r²SCAN run on S substituting for Si at the Σ3 (112)[1-10] symmetric tilt grain boundary in fluorite CoSi2, 0.96 at/nm² of solute finished: shortest S–Co interatomic distance = 2.18 angstrom, shortest S–Si interatomic distance = 2.34 angstrom, Bader charge on the sulfur solute = -0.81 e, Δδn (normal expansion, relative to clean GB) = 0.01 angstrom